DFT results

1. AgSb2F12 (silver(II) hexafluoroantimonate) (P-1): rVV10 D(E) averaged from about 0.4 eV below to about 0.4 eV above EF 0.263 states/eV per atom
2. rock-salt hafnium(IV) carbide (Fm-3m): MS-B86bl D(E) averaged from about 0.4 eV below to about 0.4 eV above EF 0.136 states/eV per atom
3. CuAlSeS (Cm): DFT (LDA) D(E) averaged from about 0.4 eV below to about 0.4 eV above EF 0.151 states/eV per atom, mixing enthalpy with respect to P3m1 CuAlSe2 and P3m1 CuAlS2 13.21 meV per atom
4. CaAg5 (F-43m): DFT-HSE06 D(E) averaged from about 0.4 eV below to about 0.4 eV above EF 0.346 states/eV per atom, highest zone-center phonon frequency of the computed cell 223.2 cm-1